## Sn2Ge2Te3Se5 (space group P1)
PET-MAD-S 1.6 (machine-learned potential) results
energy of formation: -0.25 eV/atom